Computed values

crystal & space group & case & method & result \\
\hline
monoclinic CoPt$_3$Ni$_4$Si$_8$ & Cm & ε_[001] = -0.5%, uniaxial & PBEsol & largest Pt–ligand distance in the first coordination shell 2.866 angstrom; average Poisson strain 0.160 % \\
thallium bromide & - & free-standing 2D crystal, in-plane strain: +3.2%, biaxial & PBE & electron affinity (EA) 2.5 eV \\
TaNbCN & P-6m2 & -2% biaxial strain in the (0001) plane & PET-MAD-S 1.6 (machine-learned potential) & strain energy per atom 15.94 meV/atom; average in-plane stress (tensile positive) -11.72 GPa \\
platinum ditelluride & - & free-standing 2D crystal & MS2 & electron affinity (EA) 4.1 eV \\